First-principles data

According to DFT (LDA), polar o-HfO2 co-doped on the cation sublattice with Lu (3.12%) and Nb (3.12%) (fully relaxed, single Hf30LuNbO64 SQS) (remark: not checked against measurements) has an a-axis lattice parameter of 5.184 Å, a lattice constant b of 4.979 Å and a cell parameter c of 5.000 Å.
According to r²SCAN on r²SCAN+rVV10 geometries, a C atom (in C3H7Cl2Si; bonded to 2 H, C and Si) of reacted Si(nPr)Cl3 (split into C3H7Cl2Si (on O) and Cl (on Mo)) on Mo(110), with half a layer of O in threefold hollows (2×1) (coverage 0.89 per nm²) (remark: other products may be lower) has a C Bader charge (ground state) of -0.76 e, a Bader charge on C in the core-hole state, including the charge of the hole of -1.42 e and an extra electrons in the adsorbate's Bader volumes with the core hole relative to the ground state (overestimate of charge transfer) of 0.31.
According to DFT (r2SCAN), wurtzite-structure AlN with 41.7% of its cation sites occupied by Sc ((0001) film, ε_xx = ε_yy = +3%, single SQS cell (Al28Sc20N48), single ferroelectric domain) (remark: not checked against measurements) has a piezoelectric tensor element e31 of -0.81 C m⁻², a piezoelectric tensor element e15 of -0.04 C m⁻² and an e31,f of -5.83 C m⁻².
At the ωB97M-V//ωB97X-D3(BJ) level, gaseous TaO(OMe)2⁻ (anion of: dimethoxooxotantalum) shows a 2S+1 (ground state) of 1.